* orthorhombic Cs2AgF4 in #64: r2SCAN+rVV10 density 5.17 g/cc, signed distance to the hull of all other phases (positive above) -5 meV/atom, cohesive energy Ec 3.55 eV atom⁻¹
* rhombohedral KPtF6 in #148: r2SCAN density 5.03 g/cc, signed distance to the hull of all other phases (positive above) -54 meV/atom, cohesive energy Ec 3.41 eV atom⁻¹, density of states at the Fermi level 0.76 per eV per atom
* CrB-type SrSi in #63: r2SCAN density 3.48 g/cc, signed distance to the hull of all other phases (positive above) -50 meV/atom, cohesive energy Ec 3.78 eV atom⁻¹, density of states at the Fermi level 0.28 per eV per atom; vs observed: density = 3.39 g/cm³ (CrB type (CaSi isotype), single crystal)
* orthorhombic CsCd4Sb3 in #63: r2SCAN+rVV10 density 6.25 g/cc, cohesive energy Ec 2.09 eV atom⁻¹, density of states at the Fermi level 0.005 per eV per atom
* tetragonal SrMn4O8 in #87: r2SCAN+U density 5.20 g/cc, signed distance to the hull of all other phases (positive above) 53 meV/atom, density of states at the Fermi level 0.17 per eV per atom
* monoclinic Sr3YbNiO6 in #15: r2SCAN+U density 6.48 g/cc, signed distance to the hull of all other phases (positive above) -3 meV/atom
* cubic ScNi2Ga in #225: r2SCAN density 7.18 g/cc, signed distance to the hull of all other phases (positive above) 26 meV/atom, cohesive energy Ec 4.60 eV atom⁻¹, density of states at the Fermi level 0.57 per eV per atom
* NaTl2CeI6 in Fm-3m: r2SCAN+U density 4.78 g/cc, signed distance to the hull of all other phases (positive above) 109 meV/atom
* cubic Rb2CuScF6 in #225: r2SCAN density 4.25 g/cc, cohesive energy Ec 4.62 eV atom⁻¹
* tetragonal Ca2Cu2In in #127: PBE density 4.67 g/cc, signed distance to the hull of all other phases (positive above) 37 meV/atom, cohesive energy Ec 2.88 eV atom⁻¹, density of states at the Fermi level 0.58 per eV per atom
* hexagonal Na3Cr5O8 in #194: r2SCAN+U density 4.52 g/cc, signed distance to the hull of all other phases (positive above) 32 meV/atom, density of states at the Fermi level 0.02 per eV per atom
* tetragonal Hg2BrCl in #107: r2SCAN+rVV10 density 7.55 g/cc, signed distance to the hull of all other phases (positive above) 3 meV/atom, cohesive energy Ec 1.68 eV atom⁻¹